Formula & Space group & System & Method & Remark & Result \\
\hline
tetragonal Ba$_4$SbTe$_2$I & I4/mmm, No. 139 & - & GGA-PBEsol & - & elastic stiffness c13 7.51 GPa; elastic stiffness c33 63.22 GPa; elastic stiffness c44 9.48 GPa; isotropic Poisson ratio (VRH) 0.263; longitudinal sound velocity v$_l$ (polycrystalline) 3.115 km/s; polycrystalline shear wave velocity 1.766 km/s \\
monoclinic RhCu$_4$Al$_5$ & C2/m, No. 12 & +4.5% biaxial strain in the (010) plane & HISS & - & computed electronic band gap 0.00 eV \\
rhombohedral MgHg$_3$S$_4$ & R3m, No. 160 & +1.5% biaxial strain in the (11-20) plane & GGA-PBEsol & - & V/N 25.1 Å³/atom \\
Fe3Pd3Co2 & Pmmm & - & BEEF-vdW & - & magnetic moment 1.59 Bohr magnetons per atom \\
PdFe8Pt3 & P2/m & - & OFR2 & doubtful: it includes the strain energy of another functional's geometry & enthalpy of formation -0.08 eV atom⁻¹ \\
Ga2AlN2Sb & P63mc & at 1 GPa & vdW-DF-cx & doubtful & DOS within ~0.4 eV of E$_F$ 0.192 states/eV per atom \\
tetragonal Ti$_4$TaC$_5$ & I4/m, No. 87 & at 10 GPa & DFT-LDA & - & computed electronic band gap 0.00 eV \\
tetragonal Rh$_2$CoAs & I4/mmm, No. 139 & on the lattice of Rh2CoSb & GGA-PBEsol & - & ⟨d$_{NN}$⟩ 2.684 Å; average nearest-neighbor distance at the 12-coordinate As site 2.720 Å \\